Simulation summary

We ran DFT-r2SCAN on an O atom (bonded to 2 Ga and 1 Zn; 3.26 Å from the defect) at an O vacancy with one H 3.4 Å away (charge +1; as H on metal; the missing O was bonded to 2 Ga and 1 Zn; the metals nearest to the vacant site are Ga at 1.7 Å, Ga at 2.0 Å, Zn at 2.1 Å, Ga at 3.3 Å and Zn at 3.4 Å) in amorphous GaZnO_x (Ga/Zn = 2/1) (remark: not checked against measurements; a learned potential made the glass; without the cell's charged background, about 0.2 eV higher per unit of positive charge; with the core hole its sign may differ) and found that its O 1s binding energy shift in the initial-state approximation, relative to the O mean in the pristine film is 0.09 eV and its initial-state O 1s core-level binding energy shift relative to the same atom in the defect-free structure is -0.01 eV.

We ran TASK on an O vacancy near the interface of Al2SiO5 on GaN(0001) (2.5 Å into the amorphous Al2SiO5 from interface 2, the N face, (000-1), of GaN against Al2SiO5, at a site bonded to 1 Al + 1 Si) (remark: one site in one model; a nearby site is lower; a lower state of another sort isn't counted; not converged with the cell's size; a lower structure may be missing; the same calculation in HSE06 missed its lab check) and found that its (+2/0) charge transition level above the VBM of GaN is 1.92 eV.

When Fe replacing Zn at the 180° (21-30) DW in wurtzite-phase ZnO (an IDB* with a kink every 2½ cells, whose step moves those kinks, charge +1, one defect per 89 Å² of wall) is calculated with LDA on r2SCAN+rVV10 geometries (remark: not checked against measurements), the total barrier to moving the same area of domain wall with no defect present is 0.524 eV.

We ran HSE06-D3(BJ)//r2SCAN+rVV10 on the etch step Cl(g) → Cl (on its neighbour Ge), with the surface's Ge-Ge parted (the first reaction of Cl• near the Ge-Ge back bond of (*Ge)GeCl3; once the site has reacted with 2 HCl) on Ge(111) covered by 1 ML H (one per top Ge atom) (1.25 nm² cell) (remark: not checked against measurements; its electronic state is in doubt; without the halogen atom's spin-orbit coupling) and found that its reaction energy relative to the separated reactants is -1.73 eV.